Computed values

GaCsS<sub>2</sub>-mC16, neutral Cs-site vacancy, 32-atom supercell / LDA / theoretical widest gap in the density of states around E<sub>F</sub> 2.718 eV / theoretical HOMO-LUMO gap 0.000 eV
C<sub>3</sub>Si<sub>3</sub>N<sub>8</sub> (Pm), neutral Si antisite on the C site (site 1 of 3), 42-atom supercell / PBE0@PBE / theoretical widest gap in the density of states around E<sub>F</sub> 4.660 eV / theoretical HOMO-LUMO gap 4.660 eV